Calculated properties

| crystal | space group | system | theory | remark | total magnetic moment per atom [Bohr magnetons per atom] |
|---|---|---|---|---|---|
| RbNaMoF6 | P312 | - | r2SCAN meta-GGA | - | 0.22 |
| CrIr3 | Pm-3m, #221 | - | DFT-LDA | - | 0.25 |
| AcFeO6Br | P312, #149 | - | HSE06 hybrid DFT | - | 0.22 |
| ZrNbVN3 | Imm2, #44 | - | AM05 | - | 0.10 |
| Co3Ge | Cmcm, #63 | ferromagnetic configuration | r2SCAN meta-GGA | doubtful: it relaxed to a cell whose proportions differ from the given one's by over 8% | 1.03 |
| Ni3Co3Ga2 | Pmmm, #47 | - | r2SCAN meta-GGA | - | 0.67 |
| BaAu2VSe4 | I222 | spins ferromagnetic | HSE06 hybrid DFT | - | 0.13 |
| Fe2CoMn3 | P2/m, #10 | biaxial ε∥ = -0.5%, (010) plane | optB86b-vdW | - | 0.00 |
| La2CrCu3P4 | P-4m2 | on the lattice of La2CrIr3P4 | optB88-vdW | - | 0.43 |
| CrCu3 | Pmmn, #59 | biaxial ε∥ = +2%, (001) plane | DFT (PBEsol) | - | 0.00 |
| AmAs | R-3m | - | DFT-LDA | not the ground state | 0.00 |
| Fe2Ni3Pd4 | C2/m, #12 | - | HSE06 hybrid DFT | - | 1.19 |
| Na2MnSnS4 | I-4, #82 | - | HSE06 hybrid DFT | - | 0.00 |
| MgCoO2 | P4/mmm, #123 | - | r2SCAN meta-GGA | not the ground state | 0.70 |
| MnSe | P-3m1 | -1% biaxial strain in the (0001) plane | LDA (VWN) | - | 0.00 |
| Sr3TiFe2O9 | P4/mmm, #123 | uniaxial strain ε = +0.8% along [110] | r2SCAN meta-GGA | - | 0.53 |
| ScMn2In4 | I4/mmm, #139 | - | r2SCAN meta-GGA | - | 1.00 |
| Co2P2O7 | P21/c, #14 | - | DFT (PBEsol) | - | 0.55 |
| Fe4PtNi | Cmmm | - | r2SCAN meta-GGA | - | 2.05 |
| VTi2Si2C5 | P3m1 | +3% biaxial strain in the (11-20) plane | r2SCAN meta-GGA | - | 0.09 |
| MnCo7 | Fm-3m, #225 | biaxial ε∥ = +2%, (001) plane | DFT (PBEsol) | - | 1.53 |
| V2CrB6 | P6/mmm, #191 | - | r²SCAN+SOC | - | 0.15 |
| MnZnGa4O8 | F-43m, #216 | - | r2SCAN meta-GGA | - | 0.36 |
| Mn3ZnSeTe3 | P3m1, #156 | - | MS2 | - | 1.87 |
| FePdPt2Ni4 | P-4m2, #115 | - | DFT (PBEsol) | - | 0.83 |
| K3NiO2 | P42/mnm | - | HSE06 hybrid DFT | - | 0.17 |
| Pd3CoPtNi7 | Pmm2, #25 | same cell size and shape as Fe3CoPtNi7 | optB86b-vdW | - | 0.63 |
| B2 CoSi | - | - | r2SCAN meta-GGA | - | 0.46 |
| RbVBr3 | P63/mmc | +1.5% uniaxial strain along [1-100] | PBEsol0 | - | 0.60 |
| Fe5Pt2 | C2/m, #12 | - | r2SCAN meta-GGA | - | 2.15 |
| Fe5Sn | P-3m1, #164 | biaxial ε∥ = -1.5%, (0001) plane | DFT (PBEsol) | - | 1.83 |
| UCo2Ge2 | P4/mmm, #123 | - | HSE06 hybrid DFT | - | 0.63 |